DFT results

Al(111) (clean surface), surface Al atom (bonded to H and 9 Al; 0.2 Å above the adsorbate-free surface's top heavy atom) beside the adsorbed product of the step N2H4 → NHNH2* + H* (N2H4 dissociates at a bond to H), coverage = 0.91/nm2 | PBEsol ΔSCF on r2SCAN+rVV10 geometries (remark: its lab check passed, but had no case like this; the product may have lower forms) | core-level Al 2p3/2 binding energy (from the Fermi level, calibrated to one measured line): 72.66 eV | core-level Al 2p3/2 binding-energy shift (relative to the substrate's own line): 0.01 eV
bare amorphous Al2O3, surface Al atom (bonded to 3 O, and to 2 O of the adsorbate; 0.5 Å below the adsorbate-free surface's top heavy atom) beside reacted acetylacetone (enol) (split into C5H7O2 (on Al) and H (on O)), coverage 0.90 per nm² | r2SCAN ΔSCF on r2SCAN+rVV10 geometries (remark: one small patch, and a learned potential made the glass; its calibration, in a metal, may not carry over; other products may be lower) | core-level Al 2p3/2 binding energy (from the vacuum level of the adsorbate-free surface, calibrated to one measured line): 79.99 eV
bare AlN(10-10), surface Al atom (bonded to 3 N, and to Cl of the adsorbate; 0.1 Å above the adsorbate-free surface's top heavy atom) beside reacted Cl2 (split into Cl (on Al) and Cl (on N)), coverage 1.08 per nm² | HSE06 ΔSCF on r2SCAN+rVV10 geometries (remark: its lab check passed, but had no case like this; its calibration, in a metal, may not carry over; other products may be lower) | core-level Al 2p3/2 binding energy (from the vacuum level of the adsorbate-free surface, calibrated to one measured line): 78.52 eV